Calculated properties

| Crystal | Space group | System | Theory | Frequency of the lowest Γ-point optical mode (negative values denote imaginary frequencies) [cm^-1] |
|---|---|---|---|---|
| CaMg2Bi2 | #164 | +3% strain applied along the [0001] axis | PET-MAD-S 1.6 (machine-learned potential) | 56.58 |